Relaxed structures from a DFT study of C on As's site next to Sn on Ga's site in GaAs (F-43m)

They can include metastable forms, forms that only their symmetry keeps from distorting, and reference structures, such as a clean host or a free molecule. Many lattices were held, and may come from another functional. Learned potentials proposed many of the starting structures, and made any amorphous part.

A supercell with the defect (107 As, 1 C, 107 Ga and 1 Sn atoms), relaxed in r2SCAN:
216
Lattice="0 0 -17.0037 17.0042 0 0 0 -17.0043 0" pbc="T T T"
Ga 2.837 -14.187 -17.001
Ga 5.663 -5.663 -16.987
Ga 14.187 -2.837 -17.001
As 1.397 -15.651 -15.666
As 15.65 -1.397 -15.666
As 7.087 -15.58 -15.588
As 12.759 -15.591 -15.594
As 4.248 -12.755 -15.59
As 9.921 -12.754 -15.59
As 15.59 -12.759 -15.594
As 1.415 -9.921 -15.59
As 7.084 -9.921 -15.59
As 12.754 -9.921 -15.59
As 4.247 -7.088 -15.59
As 9.92 -7.084 -15.591
As 15.579 -7.088 -15.588
As 1.353 -4.268 -15.569
As 7.088 -4.247 -15.591
As 12.754 -4.248 -15.59
As 4.267 -1.353 -15.57
As 9.92 -1.415 -15.59
Ga 2.807 -16.962 -14.164
Ga 0.003 -14.212 -14.216
Ga 5.666 -14.164 -14.172
Ga 11.341 -14.174 -14.175
Ga 2.831 -11.341 -14.173
Ga 8.504 -11.337 -14.172
Ga 14.174 -11.341 -14.175
Ga 0 -8.502 -14.176
Ga 5.67 -8.506 -14.168
Ga 11.337 -8.504 -14.172
Ga 2.851 -5.663 -14.175
Ga 8.506 -5.67 -14.168
Ga 14.164 -5.666 -14.172
Ga 5.663 -2.851 -14.175
Ga 11.341 -2.831 -14.172
Ga 16.962 -2.807 -14.164
Ga 8.502 0 -14.176
Ga 14.212 -0.003 -14.216
As 4.25 -15.58 -12.75
As 9.919 -15.588 -12.756
As 15.591 -15.591 -12.763
As 1.41 -12.776 -12.778
As 7.085 -12.752 -12.753
As 12.754 -12.754 -12.755
As 4.247 -9.921 -12.754
As 9.919 -9.919 -12.754
As 15.588 -9.919 -12.756
As 1.415 -7.076 -12.762
As 7.085 -7.085 -12.753
As 12.752 -7.085 -12.753
As 15.579 -4.25 -12.75
As 9.92 -4.247 -12.754
As 1.415 -1.415 -12.758
As 7.076 -1.415 -12.762
As 12.775 -1.41 -12.777
As 4.247 -4.247 -12.75
Ga 2.829 -14.167 -11.336
Ga 8.502 -14.172 -11.336
Ga 14.173 -14.174 -11.341
Ga 0.002 -11.346 -11.347
Ga 5.666 -11.337 -11.334
Ga 11.337 -11.337 -11.337
Ga 2.833 -8.501 -11.337
Ga 8.503 -8.503 -11.335
Ga 14.172 -8.502 -11.336
Ga 0 -5.662 -11.336
Ga 5.67 -5.67 -11.332
Ga 11.337 -5.666 -11.334
Ga 2.827 -2.827 -11.333
Ga 8.501 -2.832 -11.337
Ga 14.166 -2.829 -11.336
Ga -0.001 0.001 -11.336
Ga 5.662 0 -11.336
Ga 11.346 -0.002 -11.347
As 1.416 -15.587 -9.919
As 7.082 -15.588 -9.919
As 12.754 -15.589 -9.921
As 4.248 -12.754 -9.917
As 9.918 -12.753 -9.92
As 15.588 -12.754 -9.921
As 1.415 -9.921 -9.917
As 7.084 -9.919 -9.919
As 12.753 -9.918 -9.92
As 4.247 -7.084 -9.918
As 9.919 -7.084 -9.919
As 15.588 -7.082 -9.919
As 1.415 -4.248 -9.918
As 7.084 -4.247 -9.917
As 12.754 -4.248 -9.917
As 4.248 -1.415 -9.918
As 9.921 -1.415 -9.917
As 15.587 -1.416 -9.919
Ga 0 -14.171 -8.498
Ga 5.663 -14.174 -8.497
Ga 11.335 -14.171 -8.503
Ga 2.83 -11.346 -8.492
Ga 8.501 -11.337 -8.501
Ga 14.171 -11.335 -8.503
Ga 0.002 -8.491 -8.492
Ga 5.666 -8.504 -8.501
Ga 11.337 -8.501 -8.501
Ga 2.831 -5.666 -8.497
Ga 8.504 -5.666 -8.501
Ga 14.174 -5.663 -8.497
Ga 0.003 -2.826 -8.496
Ga 5.666 -2.831 -8.497
Ga 11.346 -2.829 -8.492
Ga 2.826 -0.003 -8.496
Ga 8.491 -0.002 -8.492
Ga 14.171 0 -8.498
As 4.244 -15.591 -7.079
As 9.917 -15.589 -7.084
As 15.586 -15.586 -7.085
As 1.419 -12.773 -7.066
As 7.083 -12.754 -7.084
As 12.751 -12.752 -7.087
As 4.248 -9.921 -7.085
As 9.918 -9.918 -7.085
As 15.588 -9.917 -7.084
As 1.41 -7.061 -7.063
As 7.085 -7.085 -7.086
As 12.754 -7.083 -7.084
As 4.248 -4.248 -7.084
As 9.921 -4.248 -7.084
As 15.591 -4.244 -7.079
As 1.415 -1.415 -7.074
As 7.06 -1.41 -7.063
As 12.773 -1.419 -7.066
Ga 16.996 -16.996 -5.654
Ga 8.497 -14.174 -5.665
Ga 14.169 -14.169 -5.67
Ga 0 -11.34 -5.667
Ga 5.663 -11.341 -5.664
Ga 11.335 -11.335 -5.667
Ga 2.829 -8.502 -5.672
Ga 8.502 -8.502 -5.666
Ga 14.174 -8.497 -5.665
Ga 5.666 -5.666 -5.674
Ga 11.341 -5.663 -5.664
Ga 2.837 -2.837 -5.651
Ga 8.502 -2.829 -5.672
Ga 11.34 0 -5.667
Ga 2.827 -14.209 -5.63
Ga 0.003 -5.622 -5.626
Ga 14.209 -2.827 -5.629
Ga 5.622 -0.003 -5.626
As 12.753 -15.586 -4.252
As 15.586 -12.753 -4.252
As 1.416 -9.919 -4.251
As 4.25 -7.088 -4.259
As 7.088 -4.25 -4.259
As 9.919 -1.416 -4.251
As 1.418 -15.639 -4.199
As 7.075 -15.591 -4.248
As 4.244 -12.759 -4.248
As 9.917 -12.754 -4.25
As 7.082 -9.919 -4.25
As 12.754 -9.917 -4.25
As 9.919 -7.082 -4.25
As 15.591 -7.075 -4.248
As 1.397 -4.172 -4.188
As 12.759 -4.244 -4.248
As 4.172 -1.397 -4.188
As 15.639 -1.418 -4.199
Ga 2.807 -5.674 -2.876
Ga 5.673 -2.807 -2.876
Ga 14.184 -16.996 -2.842
Ga 5.622 -14.212 -2.831
Ga 11.34 -14.171 -2.834
Ga 16.996 -14.184 -2.842
Ga 2.826 -11.342 -2.831
Ga 8.491 -11.346 -2.832
Ga 14.171 -11.34 -2.835
Ga -0.001 -8.502 -2.835
Ga 5.662 -8.502 -2.834
Ga 11.346 -8.491 -2.832
Ga 8.502 -5.662 -2.834
Ga 14.212 -5.622 -2.831
Ga 11.342 -2.826 -2.831
Ga 8.502 0.001 -2.835
Ga 0.191 -2.596 -2.642
Ga 2.595 -0.192 -2.642
As 4.268 -4.268 -1.481
C 1.359 -1.359 -1.475
As 4.172 -15.651 -1.437
As 9.919 -15.587 -1.418
As 15.639 -15.639 -1.416
As 1.415 -12.764 -1.419
As 7.06 -12.776 -1.424
As 12.772 -12.772 -1.416
As 4.248 -9.921 -1.419
As 9.921 -9.921 -1.42
As 15.587 -9.919 -1.418
As 1.415 -7.08 -1.419
As 7.076 -7.076 -1.419
As 12.775 -7.061 -1.424
As 9.92 -4.248 -1.419
As 15.651 -4.172 -1.437
As 7.08 -1.415 -1.419
As 12.764 -1.415 -1.419
Sn 2.634 -2.635 -0.2
Ga 0.191 -0.192 -0.238
Ga 5.673 -16.962 -0.027
Ga 8.502 -14.167 -0.005
Ga 14.208 -14.208 -0.007
Ga 0.003 -11.342 -0.008
Ga 5.666 -11.341 -0.003
Ga 11.346 -11.346 -0.004
Ga 2.827 -8.505 -0.007
Ga 8.501 -8.501 -0.002
Ga 14.166 -8.502 -0.005
Ga 11.341 -5.666 -0.003
Ga 16.962 -5.674 -0.027
Ga 8.505 -2.827 -0.007
Ga 11.342 -0.003 -0.008
